Formula & Space group & Case & Theory & Heat of formation [eV atom⁻¹] \\
\hline
FeGe8As7Te20 & Cm & - & r2SCAN+rVV10 & 0.01 \\
Cu₂CdSiTe₂Se₂ & Fmm2 & - & r2SCAN+rVV10 & -0.31 \\
Gd₂Mo₃O₁₂ & Pba2 & - & r2SCAN & -2.69 \\
YRh₃ & P6₃/mmc & - & r2SCAN+rVV10 & -0.58 \\
Ta2CrB2 & P4/mbm & - & r2SCAN+rVV10 & -0.75 \\
ordered GeTe₀.₈Se₀.₂ & Imm2 & - & r2SCAN+rVV10 & -0.06 \\
LaRh₃Ga₂ & P6/mmm & - & r2SCAN & -0.87 \\
inverse spinel MgGa2O4 & Imma & - & r2SCAN & -2.38 \\
TiTaCu₂ & P4/nmm & - & r2SCAN & -0.01 \\
CuMg₃O₄ & Pm3̄m & - & HSE06 & -2.22 \\
LaPr₃Co₈P₈ & P4/mmm & - & r2SCAN & -0.99 \\
Sr₁₅CaCu₈Ir₈O₄₈ & I4̄ & - & r2SCAN+U & -1.90 \\
Mn₃Nb₆O₁₁ & P3̄m1 & - & HSE06 & -2.31 \\
CoPd₃Si₈ & Pm3̄m & - & r2SCAN & -0.22 \\
Ba12NiRu3O28 & P1 & - & r2SCAN & -1.93 \\
CaGdO2 & R-3m & - & BEEF-vdW & -2.88 \\
Ti₂ReRu & P4/mmm & - & r2SCAN & -0.64 \\
SrB2S4 & R-3 & - & r2SCAN+rVV10 & -1.09 \\
LiSnP & P6₃mc & - & r2SCAN+rVV10 & -0.32 \\
PrMgGe & I4/mmm & - & r2SCAN & -0.72 \\
Ti₃₆In₁₈N₁₇Se & P3̄m1 & without spin polarization & r2SCAN & -1.16 \\
K₃W₂N₅ & I4₁ & - & r2SCAN & -0.63 \\
ScRe₂O₆ & P2₁/c & - & r2SCAN+rVV10 & -2.33 \\
La2MgMnO6 & R-3 & - & r2SCAN+U & -3.20 \\